Formula & Case & Functional & Remark & Bulk modulus K (VRH) [GPa] & Isotropic aggregate shear modulus, (GV + GR)/2 [GPa] \\
\hline
ZrO2:Na (Pca2₁, 6.25% cation-site substitution, 4.69% of O sites vacant for charge balance) & cell and ions relaxed to zero stress, single Zr30Na2O61 SQS cell & DFT-HSE06 & not checked against measurements & 187 & 88 \\
cation-codoped polar orthorhombic Hf0.5Zr0.5O2 containing Mg (3.12% of cation sites) and Ta (6.25% of cation sites) & cell and ions relaxed to zero stress, single Zr15Hf14Ta2MgO64 SQS cell & DFT-PBEsol & not checked against measurements & 208 & 106 \\